Calculated properties

[MACE-MPA-0 (machine-learned potential)] MnFe2Ni intermetallic (space group P4/mmm), +1.6% (001) biaxial strain, out-of-plane dimension fixed: strain energy = 6.327 meV/atom, average in-plane stress (tensile positive) = 5.456 GPa
[PET-OMAD-S (machine-learned potential)] Al2Co2Ir2CuHf (space group P-4m2), (001) plane strained biaxially by -3%: strain energy = 10.29 meV/atom, average in-plane stress (tensile positive) = -3.326 GPa